DFT results

SevenNet-0 (machine-learned potential) gives ordered ZrVGe0.5Si0.5 [P4mm] a bulk modulus B0 of 163 GPa.